DFT results

| Compound | Symmetry | Method | Remark | Result |
|---|---|---|---|---|
| cubic CoCrFeSi | F4̄3m, #216 | r²SCAN | - | reflectance (450 nm) 58 %; reflectance (550 nm) 50 %; reflectance (633 nm) 50 %; reflectance (650 nm) 49 % |
| hexagonal C₂RhSTi₄ | P6̄m2, #187 | r²SCAN | - | electrons per atom (filled shells, Ti 3d) 2.8; band centre from the Fermi level (filled shells, Ti 3d) -2.94 eV; electrons per atom (filled shells, Rh 4d) 8.4; band centre from the Fermi level (filled shells, Rh 4d) -2.72 eV; electrons per atom (filled shells, C 2p) 3.4; band centre from the Fermi level (filled shells, C 2p) -3.65 eV |
| tetragonal CdK₂MgSb₂ | P4̄m2, #115 | r²SCAN | - | r2SCAN gap without the coupling 0.86 eV |
| orthorhombic Au₆Cu₅Sc | Cmmm, #65 | r²SCAN | - | plasma frequency 5.67 eV; rms Fermi velocity 6.96 ×10⁵ m/s; resistivity times mean free path 11.4 ×10⁻¹⁶ Ω m²; lowest plasma frequency 5.29 eV; highest plasma frequency 5.87 eV; resistivity times mean free path along best axis 10.9 ×10⁻¹⁶ Ω m² |
| chalcopyrite lithium indium diselenide | - | r²SCAN+rVV10 | - | bulk modulus 36 GPa |
| orthorhombic LaSrZn₁₀ | Pmmm, #47 | r²SCAN | - | volume 18.0 Å³ per atom |
| monoclinic MoO₅SiSr | C2/c, #15 | r²SCAN+U | - | elastic constant (C11) 215 GPa; elastic constant (C12) 79.2 GPa; elastic constant (C13) 64.2 GPa; elastic constant (C22) 299 GPa; elastic constant (C23) 91.5 GPa; elastic constant (C33) 225 GPa |
| SrC2 | C2/m | r²SCAN | - | mean Bader basin volume (Sr) 18.7 Å³; mean Bader basin volume (C) 19.7 Å³ |
| tetragonal Ag₂AlAu₄Ba₂ | I4/mmm, #139 | r²SCAN | - | nearest neighbours (Au–Al) 2.60 Å; nearest neighbours (Ag–Al) 2.79 Å; nearest neighbours (Ba–Au) 3.33 Å |
| triclinic Br₃H₃NSc | P1̄, #2 | r²SCAN+rVV10 | - | hole mass (at 5° from a) 0.61 m_e; hole mass (at 7° from [01−1]) 2.9 m_e; hole mass (at 13° from [1−1−1]) 23 m_e |
| rhombohedral C₄N₃OZr₈ | R3̄m, #166 | r²SCAN | - | states at the Fermi level 0.22 per eV per atom |
| tetragonal Co₃Fe | I4/mmm, #139 | r²SCAN | - | permittivity at 633 nm (ε1) -9.5; permittivity at 633 nm (ε2) 23 |
| tetragonal HfNb₄Sb₄ | I4/m, #87 | r²SCAN | - | resistivity times mean free path along worst axis 39.9 ×10⁻¹⁶ Ω m² |
| orthorhombic Co₂Ni | Pnma, #62 | r²SCAN | metallic, and in good metals electrons carry most of the heat | bulk over shear modulus 2.23; longitudinal sound speed 6.17 km/s; transverse sound speed 3.27 km/s; mean sound speed 3.65 km/s; Debye temperature 494 K; minimum lattice thermal conductivity 1.5 W/(m K) |
| monoclinic Li₃PuS₄ | P2/c, #13 | r²SCAN | - | nearest neighbours (Pu–S) 2.53 Å; nearest neighbours (Li–S) 2.58 Å |
| Rb2MgBr4 | I4/mmm | r²SCAN+rVV10 | - | mean Bader charge (Rb) 0.86 e; mean Bader charge (Mg) 1.72 e; mean Bader charge (Br) -0.86 e |
| rhombohedral S₈Sb₃Ti | R3̄m, #166 | r²SCAN+rVV10 | - | states at the Fermi level 0.26 per eV per atom |
| rhombohedral B₂LaO₆Sc | R3̄, #148 | r²SCAN | - | mean Bader basin volume (La) 18.7 Å³; mean Bader basin volume (Sc) 8.3 Å³; mean Bader basin volume (B) 1.6 Å³; mean Bader basin volume (O) 14.7 Å³ |
| orthorhombic Cs₃PSe₄ | Pnma, #62 | r²SCAN+rVV10 | - | electrons per atom (filled shells, Cs 5p) 6.0; band centre from the valence band top (filled shells, Cs 5p) -7.89 eV; electrons per atom (filled shells, P 3p) 2.9; electrons per atom (filled shells, Se 4p) 4.8; band centre from the valence band top (filled shells, Se 4p) -1.36 eV |
| cubic AgAuMgY | F4̄3m, #216 | r²SCAN | metallic, and in good metals electrons carry most of the heat | bulk over shear modulus 4.02; longitudinal sound speed 3.62 km/s; transverse sound speed 1.56 km/s; mean sound speed 1.77 km/s; Debye temperature 192 K; minimum lattice thermal conductivity 0.50 W/(m K) |
| orthorhombic Cl₅Na₂Pd | Cmcm, #63 | r²SCAN+rVV10 | - | calculated band gap 0.00 eV |
| L12 Ga₃Lu | - | r²SCAN | - | electrons per atom (filled shells, Ga 4p) 1.9; band centre from the Fermi level (filled shells, Ga 4p) -3.62 eV |
| orthorhombic Cs₃MoS₄ | Pnma, #62 | r²SCAN+rVV10 | - | mean Bader basin volume (Cs) 38.1 Å³; mean Bader basin volume (Mo) 15.4 Å³; mean Bader basin volume (S) 36.3 Å³ |
| triclinic samarium selenite (Sm₂(SeO₃)₃) | P1̄, #2 | r²SCAN | - | elastic constant (C11) 126 GPa; elastic constant (C12) 21.4 GPa; elastic constant (C13) 23.5 GPa; elastic constant (C22) 70.4 GPa; elastic constant (C23) 20.8 GPa; elastic constant (C33) 97.0 GPa |
| orthorhombic Ba₂BiO₅Rb | Immm, #71 | HSE | - | calculated band gap 2.90 eV |
| tetragonal Ga₂Pd₉Sr | I4₁/amd, #141 | r²SCAN | - | interband ε2 (3 eV) 14; interband ε2 (5 eV) 4.5 |
| MgTi6Pd12 | R-3 | r²SCAN | - | volume 15.3 Å³ per atom |
| orthorhombic AgCl₄CsTl₂ | Cmcm, #63 | r²SCAN+rVV10 | - | hole mass (along c) 0.77 m_e; hole mass (along a) 1.2 m_e; hole mass (along b) 7.5 m_e |
| Rb2PoCl6 | Fm-3m | r²SCAN+rVV10 shifted to the HSE06 gap | - | refractive index at long wavelengths 1.93; electronic permittivity 3.72; refractive index at 589 nm 2.00; Abbe number 18; onset of direct absorption at 1 per μm 4.21 eV; calculated onset above band gap 0.27 eV |
| tetragonal cobalt chromate (CoCrO₄) | I4₁md, #109 | r²SCAN+U | - | nearest neighbours (Co–O) 1.86 Å; nearest neighbours (Cr–O) 1.87 Å |
| cubic EuTl₃ | Pm3̄m, #221 | r²SCAN+U | - | mean spins with what they induce (Eu) 7.25 μB |
| monoclinic Ga₄S₇Sn | Pc, #7 | r²SCAN | - | elastic constant (C46) 0.2 GPa |